Calculated properties

When NbMoHfTiO8 in P2 is calculated with r2SCAN, the E_form is -3.01 eV per atom.
When Fe5Si in P-3m1 is calculated with PET-OMat-S (machine-learned potential), the E_form is -0.20 eV per atom.
When Ga3Zn3Hf in R-3m is calculated with MACE-MPA-0 (machine-learned potential), the E_form is -0.18 eV per atom.
We ran BLYP on CrNi2 in I4/mmm (remark: doubtful: it includes the strain energy of another functional's geometry) and found that its E_form is 0.06 eV per atom.
When Al5Cu2NiCoRu in Amm2 is calculated with optB88-vdW (remark: doubtful: it includes the strain energy of another functional's geometry), the E_form is -0.49 eV per atom.
When Cd2Sn2PSb3 in C2 is calculated with r2SCAN, the E_form is -0.09 eV per atom.
We ran AM05 on PtCo2Fe in P4/mmm (remark: doubtful: it includes the strain energy of another functional's geometry) and found that its E_form is -0.08 eV per atom.
We ran HSE06 on Cu2Al2STe3 in C2 and found that its E_form is -0.60 eV per atom.